## L21 Co2FeIn
LDA results
density of states within about 0.2 eV of the Fermi level: 0.391 states/eV per atom
mean Fermi velocity: 4.926 10⁵ m/s
spin polarisation near the Fermi level: 9.02 %
shear modulus (Hill average): 68.44 GPa
Young's modulus (Hill average): 184.7 GPa
elastic constant C11: 255.8 GPa

## La4PtO8 (space group Cmmm), at 1.5 GPa
HSE06 results
lattice constant a: 5.483 Å
lattice constant b: 12.58 Å
lattice constant c: 5.360 Å
density: 7.891 g/cm³
mean distance to the nearest neighbour: 2.124 Å
shortest distance from O to its first shell of neighbours: 1.956 Å

## Cu2AgAsSeS3 (space group Cm, monoclinic)
mBEEF results
median energy of the optical transitions: 1.813 eV

## Pd2Au2Sn (space group P3m1, trigonal)
MACE-MPA-0 (machine-learned potential) results
elastic constant C44: 2.21 GPa
Poisson's ratio (Hill average): 0.459